Calculated properties

Calculations on Fe4CdB4Pb (Cmmm) with PBEsol yield a net spin moment of 0.43 μ_B/atom.

Calculations on ordered Mg0.5Cd0.5Ti2O4 (F-43m) with PBEsol yield a net spin moment of 0.13 μ_B/atom.

Calculations on AgCrO2 (silver chromium dioxide) (C2/m) ((100)-plane biaxial strain: -3%) with PBEsol yield a net spin moment of 0.00 μ_B/atom.

With PBEsol, we obtain for KCuVN2 (P-4m2) (-1.5% biaxial strain in (001), no Poisson relaxation) (remark: doubtful) a net spin moment of 0.13 μ_B/atom.

With r²SCAN, we obtain for ScMnBC (P4mm) a net spin moment of 0.63 μ_B/atom.

Calculations on BaSrCrO4 (Pna21) with r²SCAN yield a net spin moment of 0.29 μ_B/atom.

Calculations on Fe2OTe (P21/m) with PBE yield a net spin moment of 0.21 μ_B/atom.

With rSCAN, we obtain for ScFeAl2O6 (P-3m1) (remark: not the ground state) a net spin moment of 0.50 μ_B/atom.

With PBE, we obtain for TiWCo4 (F-43m) a net spin moment of 0.27 μ_B/atom.

Calculations on Ni3Au5 (P4mm) with PBEsol yield a net spin moment of 0.12 μ_B/atom.

Calculations on MnFeNi6 (P4/mmm) (uniaxially strained by +3% along [001], zero transverse strain) with PBE yield a net spin moment of 1.22 μ_B/atom.

With PBE, we obtain for MnZnTe2 (R-3m) (+2.4% uniaxial strain parallel to [0001]) a net spin moment of 0.93 μ_B/atom.

With r²SCAN, we obtain for 1T-vanadium(IV) telluride a net spin moment of 0.45 μ_B/atom.

Calculations on MnTe (manganese monotelluride) (P63/mmc) ((11-20)-plane biaxial strain: +1.5%) with LDA yield a net spin moment of 0.00 μ_B/atom.

Calculations on LiRu2Tl (I4/mmm) with r²SCAN yield a net spin moment of 0.78 μ_B/atom.

Calculations on Mn3FeGe4 (R3) (at 4 gigapascals) with LAK yield a net spin moment of 1.16 μ_B/atom.

With PBE+U, we obtain for Sr3LaFeO6 (R-3c) a net spin moment of 0.00 μ_B/atom.

With r²SCAN, we obtain for Sr2AlMnO5F (Pmmm) (remark: not the ground state) a net spin moment of 0.31 μ_B/atom.

With r²SCAN, we obtain for Fe2SeTe (Pmmn) (-2.4% uniaxial strain along [001]) a net spin moment of 1.13 μ_B/atom.

With PBEsol, we obtain for MnPt2Ni9 (P-3m1) a net spin moment of 0.77 μ_B/atom.

With PBE, we obtain for FeNi3B3 (Cc) (+1.6% biaxial strain in (001), no Poisson relaxation) a net spin moment of 0.19 μ_B/atom.

Calculations on CoNi2Cu2 (R3m) ((0001)-plane biaxial strain: -0.5%) with PBE yield a net spin moment of 0.51 μ_B/atom.

Calculations on MgCeLuGe2 (Cmmm) with PBEsol yield a net spin moment of 0.10 μ_B/atom.

With PBE, we obtain for La2Mn3Ir3Ge4 (P2/m) ((001)-plane biaxial strain: -1.5%) a net spin moment of 0.57 μ_B/atom.